Computed values

Crystal  Symmetry  System  Functional  Result
B6P  R-3m  under an applied pressure of 10 GPa  PBEsol  average volume per atom 8.3 A^3/atom
Sc2RbCl7  Cmmm  +1.5% (001) biaxial strain  r2SCAN  a-axis length 8.195 angstrom; unit-cell parameter b 13.32 angstrom; c 4.969 angstrom; density ρ 2.593 g/cm^3; mean distance to the closest neighbouring atom 2.659 angstrom; min. Rb–1NN distance 3.496 angstrom